Computed values

## CaIn2GeO6 (R-3), R-3 order with 20% unlike pairs
MACE-MPA-0 (machine-learned potential) results
relative energy taking the R-3 atomic ordering with 40% unlike-species pairs as zero: 17.68 meV per atom